Simulation summary

| crystal | space group | functional | polarization extinction ratio (PER) of the wire grid at 365 nm [dB] | WGP transmittance at 365 nm [%] |
|---|---|---|---|---|
| Zr₅In₃C | P6₃/mcm | Meep, on r2SCAN | 23.5 | 65 |
| Ti4CrBi2 | I4/mcm | Meep, on r2SCAN+rVV10 | 39.0 | 64 |